Computed values

Calculations on calcium peroxide (CaO2) in C2/c (uniaxially strained by +1% along [010]) with r²SCAN (remark: without LO-TO splitting) yield an ω_max(Γ) of 892 1/cm.

With MACE-MPA-0 (machine-learned potential), we obtain for SnInAlSrO6 in R3 a ΔH_f of -2.33 eV atom⁻¹.